{"formula": "(NO)(PF6)", "sg": "P1", "case": "element: O, hole: whole", "xc": "r2SCAN, with a whole hole", "energy of the first inflection in the oxygen K-edge XANES in the full core-hole (FCH) approximation [eV]": 535.1, "position of the lowest-energy peak in the oxygen K-edge X-ray absorption spectrum calculated with a full 1s core hole [eV]": 535.4, "X-ray absorption cross section at the first maximum of the oxygen K edge in the full-core-hole approximation [Mb]": 7.646, "O K-edge XAS energy at maximum intensity, E_max (FCH) [eV]": 535.4}